First-principles data

Calculations on a neutral Se vacancy in TiMoS2Se2 (P-6m2) (24-atom cell) with r2SCAN+D3(BJ) (remark: doubtful) yield a density of states within about 0.4 eV of the Fermi energy of 0.359 states/eV per atom. With SCAN, we obtain for ScAlSb$_2$ (No. 160) (remark: doubtful: it includes the strain energy of another functional's geometry) a ΔH$_f$ of -0.31 eV/atom. Calculations on the (010) surface of Ru2SnSeS2 (Pc) (12.0 Å film) with DFT (PBEsol) yield a surface energy per unit area of 1.14 J/m². Calculations on a (1 0 0)-oriented surface of Hf$_5$ZrN$_6$ (No. 12) (thickness t = 4.8 Å) with PET-OMAD-S (machine-learned potential) yield a surface energy per unit area of 2.97 J/m².